Computed values

## Al1 B2 Ga3 N6 (Cm), at 2.5 GPa
LDA results
average volume per atom: 11 Å³ per atom

## indium gallium aluminum oxide (In2GaAlO6) (Cm), +1.2% uniaxial strain along [100]
PBE results
average volume per atom: 12 Å³ per atom